{"compound": "H diffusion into the Si-terminated (112) surface of tetragonal MoSi2", "system": "H at 1.2 at./nm², from its strongest binding site up to 2.15 Å under the surface to its strongest 2.15 to 4.3 Å under it, uncorrected for tunneling", "method": "r²SCAN+rVV10 + harmonic transition-state theory on rescaled rev-vdW-DF2 geometries and vibrations", "remark": "not checked against measurements", "log₁₀ rate constant (s⁻¹) at 200 °C": 9.8, "log₁₀ rate constant (s⁻¹) at 300 °C": 10.4, "log₁₀ rate constant (s⁻¹) at 400 °C": 10.8}
{"compound": "inward diffusion of N at the Rh(111) surface", "system": "1.8 N atoms/nm², from its most stable site on the surface to that up to 2.15 Å deep", "method": "RPBE + harmonic transition-state theory on rescaled rev-vdW-DF2 geometries and vibrations", "log₁₀ rate constant (s⁻¹) at 200 °C": -2.4, "log₁₀ rate constant (s⁻¹) at 300 °C": 0.3, "log₁₀ rate constant (s⁻¹) at 400 °C": 2.2}
{"compound": "gas-phase reaction Al(CH3CH(CH2)CH3)Br2 → AlHBr2 + CH3C(CH2)CH3", "method": "transition-state theory on ωB97M(2)//PBE0-D3(BJ) with Lindemann falloff", "remark": "the same calculation in ωB97M-V missed its lab check on main-group rates", "log10 of the first-order rate constant in s⁻¹ at 300 °C under 100 Pa of N2": 1.2}
{"compound": "Si42C10O64 model of amorphous silicon oxycarbide containing 9 at.% carbon and no hydrogen", "system": "reaction Si-O + H2O → Si-OH + H-O of one molecule with one Si-O bond, local geometry of one site selected for a low transition state: Si–O 1.67 Å, Si–O–Si 133°, 4 O nearest neighbours at the attacked Si, 2 Si at the leaving O", "method": "transition-state theory on r²SCAN+rVV10", "remark": "not checked against measurements; the glass is a bond-switching model; other bonds change too; may be several orders of magnitude too high; includes the molecule's move from another atom, where it may react more easily; no tunnelling or back reaction", "log10 of the rate constant in s⁻¹ from the pre-reaction complex at 25 °C": 2.7}
{"compound": "migration of the F atom deeper into C54-type TiSi2 at its Si-terminated (111) surface", "system": "axes a < b < c, the most weakly bound atom of an adsorbed layer of 10.3 F atoms/nm² (7 per cell), with the others left on the surface, from its most stable site on the surface to that up to 2.15 Å deep", "method": "RPBE + harmonic transition-state theory on rescaled rev-vdW-DF2 geometries and vibrations", "remark": "not checked against measurements; the clean surface is partly reconstructed; the layer reconstructs the surface, and other reconstructions may be lower; a whole plane shifted sideways, so it may depend on the slab's size; the saddle leads to a state with a displaced host atom", "log₁₀ rate constant (s⁻¹) at 200 °C": -31.7, "log₁₀ rate constant (s⁻¹) at 300 °C": -23.9, "log₁₀ rate constant (s⁻¹) at 400 °C": -18.4}
{"compound": "amorphous Al2SiO5", "system": "reaction Al-O + HF → Al-F + H-O of one molecule with one Al-O bond, at one 1.8 Å bond picked as typical, with the attacked Al bonded to 4 O, and the leaving O to 1 Si and 2 Al at angles of 92° and 138° to the bond", "method": "transition-state theory on r²SCAN+rVV10", "remark": "not checked against measurements; a learned potential made the glass; other bonds change too; may be several orders of magnitude too high; the search is unsure in glasses with a metal; rough, as the saddle's unstable mode wasn't resolved; no tunnelling or back reaction", "log10 of the rate constant in s⁻¹ from the pre-reaction complex at 25 °C": 5.4, "decadic logarithm of the rate in s⁻¹, normalised per bond, with the dissolved molecules in equilibrium with 1 bar of gas at 25 °C": -13.4}
{"compound": "gas-phase reaction AlH(CH3)Br → Al(CH3) + HBr", "method": "transition-state theory on r²SCAN-D4//PBE0-D3(BJ) with Lindemann falloff", "remark": "the same calculation in ωB97M-V missed its lab check on main-group rates; the saddle lies below the separated products", "log10 of the first-order rate constant in s⁻¹ at 300 °C under 100 Pa of N2": -10.8}
{"compound": "amorphous-phase MgSiO3", "system": "reaction Mg-O + H2O → Mg-OH + H-O of one molecule with one Mg-O bond, at one 1.97 Å bond picked for a low transition state and for a low product, with the attacked Mg bonded to 4 O, and the leaving O to 1 Si and 2 Mg at angles of 91° and 141° to the bond", "method": "transition-state theory on r²SCAN+rVV10", "remark": "not checked against measurements; a learned potential made the glass; other bonds change too; the search is unsure in glasses with a metal; rough, as the saddle's unstable mode wasn't resolved; the attacked bond doesn't fully break; a higher saddle may lie on the way; no tunnelling or back reaction", "log10 of the rate constant in s⁻¹ from the pre-reaction complex at 400 °C": 6.6, "decadic logarithm of the rate in s⁻¹, normalised per bond, with the dissolved molecules in equilibrium with 1 bar of gas at 400 °C": 6.6, "log10 of the rate constant in s⁻¹ from the pre-reaction complex at 900 °C": 9.3, "decadic logarithm of the rate in s⁻¹, normalised per bond, with the dissolved molecules in equilibrium with 1 bar of gas at 900 °C": 7.4}
{"compound": "gas-phase reaction Al(C2H5)Br2 → AlHBr2 + C2H4", "method": "transition-state theory on CCSD(T)//PBE0-D3(BJ) with Lindemann falloff", "remark": "the same calculation in ωB97M-V missed its lab check on main-group rates", "log10 of the first-order rate constant in s⁻¹ at 300 °C under 100 Pa of N2": -1.8}
{"compound": "gas-phase reaction Al(N(CH3)2)2(CH3O) → AlH(N(CH3)2)2 + HCHO", "method": "transition-state theory on PBE0-D3(BJ) with Lindemann falloff", "remark": "the same calculation in ωB97M-V missed its lab check on main-group rates; the saddle lies below the separated products", "log10 of the first-order rate constant in s⁻¹ at 300 °C under 100 Pa of N2": -6.2}
{"compound": "Si36N22C28H54 model of a-SiCN:H at 39 at% H", "system": "reaction Si-CH3 + HCl → Si-Cl + CH4 of one molecule with one Si-CH3 bond, scission of a representative 1.86 Å bond, with 2 N and 2 C around the attacked silicon and 3 H and 1 Si around the leaving carbon, whose other bonds lie 110°, 110° and 113° from it", "method": "transition-state theory on r²SCAN+rVV10", "remark": "not checked against measurements; the glass is a bond-switching model; may be several orders of magnitude too high; the highest of 2 saddles; a higher saddle may lie on the way; no tunnelling or back reaction", "log10 of the rate constant in s⁻¹ from the pre-reaction complex at 25 °C": -10.7, "decadic logarithm of the rate in s⁻¹, normalised per bond, with the dissolved molecules in equilibrium with 1 bar of gas at 25 °C": -14.5}
{"compound": "near-surface N migration away from the bulk at Al-terminated θ-CuAl2(001)", "system": "9.6 at./nm² of adsorbed N (7 per simulation cell), weakest-bound atom migrating from the deeper (2.15–4.3 Å) to the shallower (≤ 2.15 Å) subsurface region, most stable site in each, others as surface spectators", "method": "r²SCAN+rVV10 + harmonic transition-state theory on rescaled rev-vdW-DF2 geometries and vibrations", "remark": "not checked against measurements; the layer reconstructs the surface, and other reconstructions may be lower; a whole plane shifted sideways, so it may depend on the slab's size; metastable, as a structure with another adatom moved lies lower; a lower minimum on the inner side makes the barrier from there higher; the saddle leads to a state with another adatom moved", "log₁₀ rate constant (s⁻¹) at 200 °C": 0.1, "log₁₀ rate constant (s⁻¹) at 300 °C": 2.4, "log₁₀ rate constant (s⁻¹) at 400 °C": 4.0}
{"compound": "subsurface C migration toward the (111) surface of Ir", "system": "1.7 at./nm² of C, subsurface-to-surface migration between the most stable sites, starting depth up to 2.15 Å", "method": "rev-vdW-DF2 + harmonic transition-state theory", "log₁₀ rate constant (s⁻¹) at 200 °C": 8.6, "log₁₀ rate constant (s⁻¹) at 300 °C": 9.3, "log₁₀ rate constant (s⁻¹) at 400 °C": 9.9}
{"compound": "near-surface diffusion of atomic H into the Cu(100) slab", "system": "H at 1.7 at./nm², from its strongest binding site up to 2.15 Å under the surface to its strongest 2.15 to 4.3 Å under it, uncorrected for tunneling", "method": "rev-vdW-DF2 + harmonic transition-state theory", "log₁₀ rate constant (s⁻¹) at 200 °C": 9.9, "log₁₀ rate constant (s⁻¹) at 300 °C": 10.4, "log₁₀ rate constant (s⁻¹) at 400 °C": 10.8}
{"compound": "subsurface C migration toward the (110) surface of Nb", "system": "C areal density 1.6 nm⁻², from the energetically preferred site 2.15–4.3 Å below the surface to that in the top 2.15 Å", "method": "r²SCAN+rVV10 + harmonic transition-state theory on rescaled rev-vdW-DF2 geometries and vibrations", "log₁₀ rate constant (s⁻¹) at 200 °C": -5.9, "log₁₀ rate constant (s⁻¹) at 300 °C": -2.6, "log₁₀ rate constant (s⁻¹) at 400 °C": -0.2}
{"compound": "gas-phase reaction SiBr(CH3)3 → Si(CH2)(CH3)2 + HBr", "method": "transition-state theory on ωB97M-V//PBE0-D3(BJ) with Lindemann falloff", "remark": "this method missed its lab check on main-group rates; the saddle lies below the separated products", "log10 of the first-order rate constant in s⁻¹ at 300 °C under 100 Pa of N2": -13.9}